Calculated properties

C8H12S4 (space group P-1)
functional: PET-OMat-S+D3(BJ) (machine-learned potential)
cell volume per atom: 10.6 Å^3/atom

SrCuOF (space group P4/nmm, #129)
functional: BLYP+D3(BJ)
remark: doubtful: the gap is so narrow that the bands may be crossed or inverted
calculated energy gap: 0.14 eV

FeCo3Pt3 (space group Cm, #8), in the unit cell of FeCo3Ni3
functional: HISS
density of states N(E) averaged over approximately E_F ± 0.2 eV: 0.271 states/eV per atom
spin polarization P close to the Fermi level: -20.50 %
maximum spin magnetic moment on a single atom: 3.195 μB

L10 MnGa (space group P4/mmm)
functional: PBEsol+DMFT
remark: not the ground state
largest persistent d-electron local moment in the paramagnet: 2.389 μB
largest instantaneous d-shell moment m_inst: 2.862 μB

ordered RuSi0.75Ge0.25 (space group R3, #146), +1.2% uniaxial deformation along [1-100]
functional: TASK
calculated lowest direct bandgap: 0.411 eV

iron oxyfluoride (space group P41212, #92)
functional: r²SCAN
remark: not the ground state
net spin moment: 1.67 Bohr magnetons per atom

BeMnS2 (space group I-42d), at 4.5 GPa
functional: WC
calculated lowest direct bandgap: 1.518 eV

Sc4AuAg2In (space group R-3m, #166)
functional: PBEsol
formation energy from the elements: -0.51 eV per atom

YNiSn2 (space group Cmcm)
functional: MACE-MPA-0 (machine-learned potential)
cell volume per atom: 22.4 Å^3/atom

ordered ZnW0.5Mo0.5N2 (space group P-6m2, #187)
functional: SevenNet-0 (machine-learned potential)
isotropic shear modulus μ (Hill approximation): 91.80 GPa
isotropic Young's modulus in the Voigt–Reuss–Hill (VRH) scheme: 252.9 GPa
C11: 473.5 GPa
C12: 276.1 GPa
C13: 256.8 GPa
C33: 571.0 GPa

NaPb4Ta3O12 (space group Im-3m, #229), in the unit cell of NaBa4Ta3O12
functional: r2SCAN+rVV10
m_h* (harmonic average over directions): 0.611 m0

Sc3InGaN5 (space group Imm2), -4.5% biaxial strain in the (001) plane
functional: HSE06
cell volume per atom: 10.5 Å^3/atom